compound; symmetry; experimental value; theory; remark; formation energy from the elements [eV/atom]
TiTaN2; P4/mmm; -; PBE; -; -1.3
Cd2AsBr; P3m1, no. 156; -; MACE-MPA-0 (machine-learned potential); -; -0.4
InAl2NAs2; Imm2, no. 44; -; PBEsol; -; -0.3
Sr2ZrTiO6; P4/mcc; -; SevenNet-0 (machine-learned potential); -; -3.2
Sc5AlN6; P-6m2, no. 187; -; r2SCAN+rVV10; -; -2.0
NaScSn2O6; I-42m, no. 121; -; PBE; -; -1.9
V2Mo2Ge3Si5; Amm2, no. 38; -; SCAN; doubtful: it includes the strain energy of another functional's geometry; -0.3
AuIn; P4/mmm; AuIn (phase not stated): formation enthalpy = -10.8 kcal/mol (298.15 K); r2SCAN; -; -0.1
B2NSb; P-6m2; -; rVV10; -; 1.6
zinc-blende SiGe; F-43m; -; WC; -; 0.0
Cs4SnS4; P-43m; -; PET-OMat-S (machine-learned potential); -; -1.0
Sc2PbSnO6; P4/mmm, no. 123; -; SevenNet-0 (machine-learned potential); -; -1.9
MoZrN2; Pnnm; -; r2SCAN; doubtful: it includes the strain energy of another functional's geometry; -1.1
β-LiAl; Fd-3m; formation enthalpy = -13 kcal/mol (298 K); PBEsol; -; -0.2
Hf3TiO8; P-43m, no. 215; -; MACE-MPA-0+D3(BJ) (machine-learned potential); -; -3.6
Li6MgI8; Fm-3m, no. 225; -; WC; doubtful: it includes the strain energy of another functional's geometry; -1.4